Calculated properties

compound  space group  functional  formation enthalpy [eV atom⁻¹]
BaZnBiBr  R3̄m  HSE06  -1.19